* Fe2 Pd1 Pt1 (#47): EAM (force field) arithmetic mean of the Voigt and Reuss shear moduli 57.72 GPa, E_Hill 157.0 GPa, isotropic Poisson ratio (VRH) 0.360, aggregate compressional wave velocity VP 4.475 km s⁻¹, polycrystalline transverse sound velocity 2.092 km s⁻¹, Debye characteristic temperature from elastic data 298.2 K
* Se1 Sn1 Te3 W1 (#12): PET-OMAD-S (machine-learned potential) (remark: doubtful: it relaxed to a cell whose proportions differ from the given one's by over 8%) arithmetic mean of the Voigt and Reuss shear moduli 10.68 GPa, E_Hill 27.46 GPa, frequency of the highest optical mode at Γ in the computed cell 214.5 cm⁻¹, energy of mixing ΔE_mix (reference states: WSnTe4 and WSnSe4, both in space group Imma) 1.652 meV atom⁻¹, isotropic Poisson ratio (VRH) 0.286, aggregate compressional wave velocity VP 2.272 km s⁻¹